With r²SCAN ΔSCF on r²SCAN+rVV10 geometries, we obtain for an F atom (in F3Ti; bonded to Ti; one of 3 alike) of the adsorbed product of the step N-H* + TiF4 → N-TiF3* + HF on TiN(111), with a full layer of NH in the places of the next N (coverage 1.08 per nm²) (remark: its lab check passed, but had no case like this; an idealized termination; the product may have lower forms) a F 1s binding energy (referenced to the Fermi level, calibrated to one measured line) of 685.38 eV.